With r2SCAN, we obtain for Pt9LiAg2 (P-3m1) (+1.6% biaxial strain in the (0001) plane, other dimensions held) a mean distance to the nearest neighbour of 2.769 Å, a shortest distance from Pt to its first shell of neighbours of 2.753 Å and a longest distance from Pt to its first shell of neighbours of 2.866 Å.